Formula	Case	Functional	Remark	Angle between two H–Ga bonds at the central hydrogen atom [degrees]
GaP	H–N complex (H_i–N_P), charge -1, C2v symmetry, atom: the defect's H, with 2 Ga as neighbours	r2SCAN	the cell may be too small	115